monoclinic CGa3N3Si (Pm, monoclinic), Cu incorporated on the Ga sublattice (CuGa) | the study of a defect (r2SCAN, against HSE06's band edges) | defect formation enthalpy at mid-gap EF under the growth conditions most favourable to the defect: 3.57 eV
orthorhombic GaTb3Te2 (Immm, orthorhombic) | r2SCAN+rVV10 | bulk modulus K: 64 GPa
CsV3O8 (P21/m) | r2SCAN | self-trapped hole level depth: 1.45 eV | STH binding energy: 0.56 eV | STH level depth on oxygen: 1.45 eV
MnPt6Zn5 (Cmmm), (010) surface | r2SCAN | γ_surf: 1.78 J/m²